DFT results

## Cl6 Mo1 Tl1 (space group #166)
r2SCAN+U+rVV10 results
N_v at 300 K: 4.2e+19 cm^-3
energy separation to the next valence band of the same spin: 0.51 eV
ΔE to VB top of opposite spin: 0.44 eV

## Se4 Te1 Ti1 (space group #12)
r2SCAN+rVV10 results
electron occupation of the 3d subshell per titanium atom: 2.6
centre of gravity of the occupied Ti 3d states with respect to the top of the valence band: -2.99 eV
electron occupation of the 5s subshell per tellurium atom: 1.9
centre of gravity of the occupied Te 5s states with respect to the top of the valence band: -12.24 eV
electron occupation of the 5p subshell per tellurium atom: 3.2
electron occupation of the 4p subshell per selenium atom: 4.5

## Ag3 Ba1 Ga2 (space group #63)
DFT (r2SCAN) results
ħω_p (intraband, unscreened): 3.50 eV
minimum Drude plasma frequency over polarization directions: 3.00 eV
energy of the lowest plasmon mode: 9.70 eV
plasmonic figure of merit −ε′/ε″ at 633 nm: 0.52
total solar absorptance of an opaque surface: 37 %
visible light transmittance of a 10 nm film: 30 %

## Ac1 Cu1 La1 Se4 (space group #11)
r2SCAN+rVV10 results
plasma frequency ω_p: 3.02 eV
√⟨v_F²⟩: 10.7 ×10⁵ m/s
ρ·λ: 57.3 ×10⁻¹⁶ Ω m²
plasma frequency along the direction where it is lowest: 0.09 eV
ω_p,max: 5.23 eV
figure of merit ρλ along the optimal transport axis: 19.1 ×10⁻¹⁶ Ω m²

## Al1 Hf2 Ni6 (space group #164)
DFT (r2SCAN) results
volume-normalised absorption cross-section of a small spherical particle in water over 400–700 nm: 15 μm²/μm³
volume-normalised absorption cross-section of a small spherical particle in water over 700–1350 nm: 4.2 μm²/μm³

## Ca1 Pt2 Ti1 (space group #123)
DFT (r2SCAN) results
remark: metallic, and in good metals electrons carry most of the heat
B/G ratio: 3.09
v_l: 3.93 km s⁻¹
transverse sound velocity: 1.87 km s⁻¹
Debye sound velocity v_D: 2.10 km s⁻¹
T_Debye: 237 K
minimum lattice contribution to the thermal conductivity: 0.61 W/m·K

## La8PdPt5 (space group I-4)
DFT (r2SCAN) results
EFG V_zz (Pd): -11.0 ×10²¹ V/m²
asymmetry parameter η of the Pd EFG tensor: 0.00
magnitude of C_Q(Pd): 176 MHz
highest Pd NQR frequency: 52.7 MHz

## Al5 La2 Ni5 (space group #6)
DFT (r2SCAN) results
lanthanum 5d density of states at the Fermi energy per eV per lanthanum atom: 0.81
lanthanum 4f density of states at the Fermi energy per eV per lanthanum atom: 0.067
nickel 3d density of states at the Fermi energy per eV per nickel atom: 0.59
aluminum 3p density of states at the Fermi energy per eV per aluminum atom: 0.39